Calculated properties

- SnAl5W2Hf4 [C2], middle one of the dopant pairs: DFT (r2SCAN) shortest Sn···Sn pair distance d_min 4.568 Å
- SnAl7Ag8 [C2/m], dopants close together: DFT (r2SCAN) shortest Sn···Sn pair distance d_min 3.020 Å